Simulation summary

| crystal | case | method | remark | result |
|---|---|---|---|---|
| bare Co(0001) | surface Co atom (bonded to 9 Co, and to Zn of the adsorbate; level with the adsorbate-free surface's top heavy atom; one of 3 alike) beside reacted ZnMe2 (split into CH3Zn (on Co) and CH3 (on Co)), coverage 1.19 per nm² | PBEsol ΔSCF on r2SCAN+rVV10 geometries | its lab check passed, but had no case like this; other products may be lower; about the mean of a spin-split line | Co 2p3/2 relative binding energy (substrate line set to zero) -0.13 eV |
| clean CoSi2(111) surface with Si–Co–Si trilayer termination | surface Co atom (bonded to 7 Si, and to P of the adsorbate; 0.2 Å below the adsorbate-free surface's top heavy atom) beside intact adsorbed PCl3, areal coverage of 0.91 per square nanometer | RPBE ΔSCF on r2SCAN+rVV10 geometries | its lab check passed, but had no case like this; at best metastable, as a reacted form is lower | Co 2p3/2 relative binding energy (substrate line set to zero) 0.16 eV |
| bare Rh(111) | Co atom (bonded to H and 4 C, and to 3 Rh of the surface) of intact adsorbed CoCp2, coverage 1.01 per nm² | r2SCAN ΔSCF on r2SCAN+rVV10 geometries | not checked against measurements; partly dissociated, with a bond stretched by over 18%; includes a rearrangement of the slab; about the mean of a spin-split line; may include a change of magnetic state; less sure for a transition metal in a compound | core-level Co 2p3/2 binding-energy shift (relative to Co bonded to 7 C in gaseous CoCp(CO)2, after adding the adsorbate-free surface's work function) -3.32 eV; final-state (screening) part of the Co 2p3/2 shift (relative to Co bonded to 7 C in gaseous CoCp(CO)2, after adding the adsorbate-free surface's work function) -3.61 eV |
| fluorinated monoclinic HfO2(-111) with a surface F density of 18.3 × 10¹⁴ cm⁻² | Co atom (bonded to 7 C) of intact adsorbed CoCp(CO)2, areal coverage of 0.76 per square nanometer | HSE06 ΔSCF on r2SCAN+rVV10 geometries | not checked against measurements; the surface is metastable, as it has a lower form; a bond of the surface opens; less sure for a transition metal in a compound | ΔEB(Co 2p3/2) w.r.t. Co bonded to 7 C in gas-phase CpCo(CO)2 0.43 eV |